First-principles data

Q: What does r2SCAN+U give for CrNbO4 in Imma?
A: The ΔE$_{f}$ is -2.74 eV atom⁻¹.